Computed values

BEEF-vdW gives trigonal MoHfGe (space group No. 157) an electronic density of states near the Fermi level (within about 0.4 eV) of 0.876 states/eV per atom.
HSE06 gives Sn on the Si site (next to 1 C) in orthorhombic GeSi6C (space group No. 38) (substitution level 1/24) an electronic density of states near the Fermi level (within about 0.4 eV) of 0.056 states/eV per atom.